Calculated properties

- gaseous Al(dmae), name: (2-dimethylaminoethoxo)aluminium: ωB97M-V without VV10//ωB97X-D3(BJ) dipole moment 4.94 D
- gaseous Ir(C6H10)(C5H5) (C6H10 has SMILES C=CCCC=C), from the crystal with space group Pc, 2 formula units per primitive cell, hypothetical packing copied from the Co analogue, an ordered model of a disordered crystal: rev-vdW-DF2 dipole moment 1.08 D, Ir-C bond length (avg.) 2.200 Å
- single gas-phase pair of neutral O and P atoms, μ < 0 if P is δ−, lowest-energy electronic solution found: scalar-relativistic r2SCAN electric dipole moment at an internuclear distance of 0.8 Å -0.43 D, electric dipole moment at an internuclear distance of 0.9 Å -0.32 D, electric dipole moment at an internuclear distance of 1 Å -0.03 D, electric dipole moment at an internuclear distance of 1.1 Å 0.34 D, electric dipole moment at an internuclear distance of 1.2 Å 0.75 D, electric dipole moment at an internuclear distance of 1.3 Å 1.17 D
- gaseous TaMe4: PBE0-D3(BJ) dipole moment 0.00 D, ε$_{HOMO}$ -4.29 eV, computed HOMO/LUMO gap, ΔE$_{H}$-L 2.81 eV, zero-point vibrational correction 356.7 kJ mol⁻¹, absolute entropy at 298 K (standard state) 436 J/(mol K), harmonic IR peak position of the most intense band 559 1/cm
- gaseous Cd(OMe)2: PBE0-D3(BJ) dipole moment 1.08 D, ε$_{HOMO}$ -7.21 eV, computed HOMO/LUMO gap, ΔE$_{H}$-L 5.75 eV, zero-point vibrational correction 215.0 kJ mol⁻¹, absolute entropy at 298 K (standard state) 376 J/(mol K), harmonic IR peak position of the most intense band 1116 1/cm
- single gas-phase pair of neutral Mg and Ba atoms, μ < 0 if Ba is δ−, lowest-energy electronic solution found: scalar-relativistic r2SCAN electric dipole moment at an internuclear distance of 0.5 Å -0.17 D, electric dipole moment at an internuclear distance of 0.6 Å 4.41 D, electric dipole moment at an internuclear distance of 0.7 Å 4.20 D, electric dipole moment at an internuclear distance of 0.8 Å 3.35 D, electric dipole moment at an internuclear distance of 0.9 Å 4.48 D, electric dipole moment at an internuclear distance of 1 Å 4.98 D
- gaseous SbCl2(OMe): PBE0-D3(BJ) dipole moment 1.58 D, ε$_{HOMO}$ -8.49 eV, computed HOMO/LUMO gap, ΔE$_{H}$-L 6.87 eV, zero-point vibrational correction 115.9 kJ mol⁻¹, absolute entropy at 298 K (standard state) 376 J/(mol K), harmonic IR peak position of the most intense band 1087 1/cm
- an isolated pair of neutral He and Sb atoms, lowest electronic state found, positive if the Sb end is positive: scalar-relativistic r2SCAN electric dipole moment at an internuclear distance of 0.1 Å -0.19 D, electric dipole moment at an internuclear distance of 0.125 Å -0.22 D, electric dipole moment at an internuclear distance of 0.15 Å -0.23 D, electric dipole moment at an internuclear distance of 0.2 Å -0.20 D, electric dipole moment at an internuclear distance of 0.25 Å -0.23 D, electric dipole moment at an internuclear distance of 0.3 Å -0.28 D
- gaseous Ru(CO)3(N2), name: tricarbonyl(dinitrogen)ruthenium: ωB97M-V without VV10//ωB97X-D3(BJ) dipole moment 2.30 D
- gaseous GeF2Cl2: PBE0-D3(BJ) dipole moment 1.28 D, ε$_{HOMO}$ -10.16 eV, computed HOMO/LUMO gap, ΔE$_{H}$-L 7.96 eV, zero-point vibrational correction 20.3 kJ mol⁻¹, absolute entropy at 298 K (standard state) 341 J/(mol K), harmonic IR peak position of the most intense band 484 1/cm
- single gas-phase pair of neutral Pd and Lu atoms, μ < 0 if Lu is δ−, lowest-energy electronic solution found: scalar-relativistic r2SCAN electric dipole moment at an internuclear distance of 1.4 Å 1.11 D, electric dipole moment at an internuclear distance of 1.5 Å 1.15 D, electric dipole moment at an internuclear distance of 1.6 Å 1.31 D, electric dipole moment at an internuclear distance of 1.8 Å 1.81 D, electric dipole moment at an internuclear distance of 2 Å 2.25 D, electric dipole moment at an internuclear distance of 2.2 Å 2.55 D
- gaseous Sn(OtBu)3, name: tris(tert-butoxo)tin: ωB97M-V without VV10//ωB97X-D3(BJ) dipole moment 0.70 D
- gaseous Zr(SiH3)(NMe2)3: PBE0-D3(BJ) dipole moment 4.17 D, ε$_{HOMO}$ -6.13 eV, computed HOMO/LUMO gap, ΔE$_{H}$-L 5.65 eV, zero-point vibrational correction 703.2 kJ mol⁻¹, absolute entropy at 298 K (standard state) 582 J/(mol K), harmonic IR peak position of the most intense band 2129 1/cm
- gaseous CuCp(SMe2), name: (cyclopentadienyl)(dimethyl sulfide)copper: ωB97M-V without VV10//ωB97X-D3(BJ) dipole moment 4.94 D
- gaseous MnO3, name: manganese trioxide: ωB97M-V without VV10//ωB97X-D3(BJ) dipole moment 0.00 D
- gaseous Ir(CH3O)(CO)4: ωB97X-D3(BJ) dipole moment 2.09 D